r2SCAN+rVV10 gives a Pca2_1 HfO$_2$ (010) slab in vacuum (6 cation layers) (polar axis [001], H$_2$O-covered surfaces (4 H$_2$O/26 Å² each)) (remark: not checked against measurements) a mean cation Bader charge in cation layer 1 (counted from the surface, mean of both faces) of 2.66 e, a mean cation Bader charge in cation layer 2 (counted from the surface, mean of both faces) of 2.66 e and a mean cation Bader charge in cation layer 3 (counted from the surface, mean of both faces) of 2.66 e.

r2SCAN+rVV10 gives a free-standing (-111) film of 5 cation layers cut from monoclinic (P21/c) ZrO2 (at +3% biaxial strain, bare) (remark: not checked against measurements) a mean cation Bader charge in cation layer 1 (counted from the surface, mean of both faces) of 2.64 e, a mean cation Bader charge in cation layer 2 (counted from the surface, mean of both faces) of 2.68 e and a mean cation Bader charge in cation layer 3 (counted from the surface, mean of both faces) of 2.68 e.

r2SCAN+rVV10 gives an m-Hf$_{0.5}$Zr$_{0.5}$O$_2$ ($\bar{1}$01) slab in vacuum (P21/c, 8 cation layers) (alternating Hf and Zr planes, 1 HCl adsorbed per 35 Å² cell on each surface) (remark: not checked against measurements) a mean cation Bader charge in cation layer 1 (counted from the surface, mean of both faces) of 2.63 e, a mean cation Bader charge in cation layer 2 (counted from the surface, mean of both faces) of 2.67 e, a mean cation Bader charge in cation layer 3 (counted from the surface, mean of both faces) of 2.66 e and a mean cation Bader charge in cation layer 4 (counted from the surface, mean of both faces) of 2.66 e.